Task: estimate the HSE06+D3(BJ) result for a •O=Hf2 center near the interface of a-HfO$_2$ with single-layer WS$_2$ (1.5 Å into the amorphous HfO2 from interface 2) (remark: one site in one model; a metastable level; this method missed its lab check).
Answer: +1/0 transition energy above the valence-band top of single-layer WS$_2$ 0.15 eV and 0/-1 transition energy above the valence-band top of single-layer WS$_2$ 0.06 eV